Computed values

When a C atom (in C6H15HfO3; bonded to H, O and 2 C; one of 2 alike) of the adsorbed product of the step O-Hf(OiPr)3* + H2O → O-Hf(OH)(OiPr)2* + iPrOH (earlier: Hf(OiPr)4 monomer binds at O-H and loses OiPr as iPrOH) on α-cristobalite SiO2(101) with 4.9 single silanols per nm² (coverage 0.61 per nm²) is calculated with r²SCAN on r²SCAN+rVV10 geometries (remark: the product may have lower forms), the Bader atomic charge q(C) in the electronic ground state is 0.54 e, the Bader charge on C in the core-hole state, including the charge of the hole is -0.53 e, the screening electrons gained by the adsorbate with the core hole (Bader count, which overstates charge transfer) is 0.09 and the range (max − min) of C 1s shifts over like atoms in the initial-state approximation is 0.13 eV.